- amorphous InGaZnO4, O atom (bonded to 3 In and 1 Ga at 2.04 to 2.17 Å), defect-free, quenched sample 6: DFT-r2SCAN (remark: such values missed their lab check; a learned potential made the glass) ¹⁷O quadrupole coupling constant (C_Q) 2.01 MHz, EFG asymmetry parameter η 0.34